{"formula": "GaN", "case": "Ge_Ga–Va_Ga pair, charge +1, spin 3/2, about C1 symmetry, nucleus: Ga with 4 N at 1.93 to 1.94 Å, 1.93 Å from the atom with the most spin", "xc": "HSE06 hybrid DFT", "remark": "the ground state is unsure; the isotropic part lacks core polarization", "smallest-magnitude principal value of the ⁶⁹Ga hyperfine tensor [MHz]": -34.7, "intermediate-magnitude principal value of the ⁶⁹Ga hyperfine tensor [MHz]": -34.9, "⁶⁹Ga A-tensor eigenvalue of largest magnitude [MHz]": -36.0}